Crystal  Space group  System  lab value  Method  Remark  Result
monoclinic Se$_{5}$Sn$_{2}$TeZn$_{4}$  C2/m  -  -  MACE-MPA-0 (machine-learned potential)  -  average volume per atom 22.9 A^3/atom
orthorhombic Ta$_{2}$TiW$_{3}$  Cmmm  -  -  GGA-PBEsol  -  min. optical phonon freq. at Γ (imag. as negative) 50.27 1/cm; e-ph coupling constant 0.649; mean free path of electrons at 300 K 6.075 nm
chalcopyrite As$_{2}$SnZn  I-42d  -  thermal conductivity 7.4 W/(m K) (298 K), thermal conductivity 15 W/(m K) (chalcopyrite, 300 K)  PET-OMat-S (machine-learned potential)  -  lattice thermal conductivity at 300 K, averaged over x, y and z 12.45 W m-1 K-1; lattice thermal conductivity perpendicular to the c axis at 300 K 12.30 W m-1 K-1; lattice thermal conductivity in the c direction at 300 K 12.75 W m-1 K-1; isotopically pure lattice thermal conductivity κ$_{pure}$ at 300 K, averaged over x, y and z 12.73 W m-1 K-1
hexagonal NiSn  P6$_{3}$/mmc  -1.5% uniaxial deformation along [0001]  -  PET-MAD-S 1.6 (machine-learned potential)  without LO-TO splitting  highest phonon wavenumber at q = 0 (without LO–TO splitting) 271 1/cm
LuTaO4  P2/c  +1.6% uniaxial strain along [010]  -  r²SCAN  -  strain energy 0.697 meV per atom; uniaxial stress σ (positive in tension) 1.021 GPa
monoclinic AuCuI$_{4}$RbTl  C2  +1% uniaxial deformation along [100]  -  HSE  -  min. optical phonon freq. at Γ (imag. as negative) 18.80 1/cm
triclinic AsGa$_{4}$In$_{2}$NP$_{4}$  P1  under biaxial strain of +0.5% in the (100) plane  -  r²SCAN  -  strain energy 0.508 meV per atom; average of the two in-plane principal stresses (tension taken as positive) 0.785 GPa
monoclinic CdF$_{8}$Hg$_{3}$  Pm  -  -  r²SCAN  doubtful  hole eff. mass (directional harmonic avg.) 5.379 mₑ
orthorhombic ClTl  Cmcm  -  -  rev-vdW-DF2  without LO-TO splitting  highest phonon wavenumber at q = 0 (without LO–TO splitting) 108 1/cm
tetragonal CO$_{2}$  P4$_{2}$/mnm  pressure: 4 GPa  CO2 (solid, Pa-3) at ambient pressure: density 1.563 g/cm³ (dry ice)  HSE06+D3  -  lattice parameter along the a axis 3.975 Å; length of lattice vector c 4.489 Å; D$_{calc}$ 2.061 g/cm^3; mean nearest-neighbour distance 1.160 Å; minimum first-shell coordination distance d$_{min}$ of O 1.160 Å; longest O–neighbour distance in the first coordination sphere 1.160 Å
orthorhombic HfMgN$_{2}$  Pnma  -  -  r²SCAN  without LO-TO splitting  highest phonon wavenumber at q = 0 (without LO–TO splitting) 751 1/cm
orthorhombic AlCo$_{3}$W$_{2}$  Cmmm  under biaxial strain of -1.2% in the (001) plane  -  r²SCAN  -  average volume per atom 12.2 A^3/atom
rhombohedral Cu$_{3}$Ir$_{4}$  R3  -  -  LDA  -  density of electronic states g(E) within roughly 0.2 eV on either side of the Fermi level 0.977 states/eV per atom
InGaPSb  P3m1  -1% biaxial strain in the (0001) plane  -  r²SCAN  -  min. optical phonon freq. at Γ (imag. as negative) 41.10 1/cm
rhombohedral CdS$_{2}$Zn  R3m  -  -  GGA-PBEsol  without LO-TO splitting  highest phonon wavenumber at q = 0 (without LO–TO splitting) 334 1/cm
tetragonal Cu$_{2}$MgSe$_{4}$Sn  P-42m  -  -  HSE  doubtful  calculated E$_{g}$ 0.49 eV
tetragonal In$_{6}$Ir  P4/mmm  pressure: 4 GPa  -  MACE-MPA-0 (machine-learned potential)  -  min. optical phonon freq. at Γ (imag. as negative) 43.49 1/cm
rhombohedral CaNa$_{4}$Sb$_{2}$  R-3m  -  -  GGA-PBEsol  -  average volume per atom 28.0 A^3/atom
tetragonal La$_{2}$O$_{2}$PPd$_{2}$Sb  P4mm  -  -  r²SCAN  -  E$_{f}$ -2.05 eV/atom
rhombohedral Br$_{6}$SrTi  R-3m  -  -  r²SCAN  without LO-TO splitting  highest phonon wavenumber at q = 0 (without LO–TO splitting) 269 1/cm
triclinic GeN$_{4}$O$_{2}$Ti$_{3}$  P1  -  -  HSE  -  average volume per atom 15.8 A^3/atom
cubic AgC$_{4}$InN$_{4}$  P-43m  pressure: 3 GPa  -  r²SCAN  -  calculated E$_{g}$ 4.36 eV
BaAuInGe2  I-4m2  -  -  r²SCAN  -  average volume per atom 24.4 A^3/atom
orthorhombic AgCuFr$_{2}$O$_{4}$  Amm2  +1% uniaxial deformation along [100]  -  r²SCAN  -  calculated E$_{g}$^dir 1.566 eV